According to DFT (r2SCAN), RhV8 (I4/mmm, tetragonal) has a shear modulus of 52 GPa.